Calculated properties

Crystal & Symmetry & System & Method & Remark & Energy relative to the P6/mmm structure [meV/atom] \\
\hline
cubic SnSb (tin antimonide) & F4̄3m, cubic & - & vdW-DF-cx & doubtful & 243.4 \\
WS3 & P4/ncc & - & PET-OMat-S (machine-learned potential) & doubtful: it relaxed to a cell whose proportions differ from the given one's by over 8% & -204.5 \\
cubic WO₃ (tungsten trioxide) & Pm3̄m, cubic & - & PBEsol & - & 0.94 \\
hexagonal intermetallic Ag₂Hg & P6̄m2, hexagonal & - & r2SCAN & doubtful: it includes the strain energy of another functional's geometry & -22.85 \\
hcp Nb & P63/mmc & - & EAM (force field) & doubtful: it relaxed to a cell whose proportions differ from the given one's by over 8% & 19.73 \\
alpha-titanium & - & - & SevenNet-l3i5 (machine-learned potential) & - & -27.78 \\
CaAl2 & P6/mmm & started as P-3m1 & rSCAN & doubtful: it includes the strain energy of another functional's geometry & 0.98 \\
Cd2Bi & Fmmm & - & r2SCAN & doubtful: it includes the strain energy of another functional's geometry & -38.84 \\
beta-zirconium & Im3̄m, cubic & - & rev-vdW-DF2 & doubtful: it includes the strain energy of another functional's geometry & 79.97 \\